{"formula": "hexagonal LiZnGe(0001) surface", "sg": "P-6m2, hexagonal", "xc": "DFT-r2SCAN", "specific surface energy [J/m^2]": 0.48}
{"formula": "Y2Si2O7", "sg": "P41212", "case": "(102) surface", "xc": "DFT-r2SCAN", "specific surface energy [J/m^2]": 1.40}
{"formula": "orthorhombic K3SrO(010) surface", "sg": "Cmcm, orthorhombic", "case": "differently terminated", "xc": "DFT-r2SCAN", "specific surface energy [J/m^2]": 0.13}
{"formula": "rhombohedral magnesium aluminate(11-20) surface", "sg": "R-3, rhombohedral", "xc": "DFT-r2SCAN", "specific surface energy [J/m^2]": 1.49, "expt.": "MgAl2O4 (spinel, Fd-3m): mean surface energy = 1.8 J/m² (surface enthalpy, derived indirectly, oxide melt solution calorimetry)"}
{"formula": "monoclinic MnFeSi2(210) surface", "sg": "P2_1, monoclinic", "xc": "DFT-r2SCAN", "specific surface energy [J/m^2]": 1.91}
{"formula": "rhombohedral CaAl3(11-26) surface", "sg": "R-3m, rhombohedral", "xc": "DFT-r2SCAN", "specific surface energy [J/m^2]": 0.88}
{"formula": "trigonal BaCa2O3(10-12) surface", "sg": "P-3m1, trigonal", "xc": "DFT-r2SCAN", "specific surface energy [J/m^2]": 0.50}
{"formula": "rhombohedral ZrNb6(70-71) surface", "sg": "R-3, rhombohedral", "xc": "DFT-r2SCAN", "specific surface energy [J/m^2]": 2.29}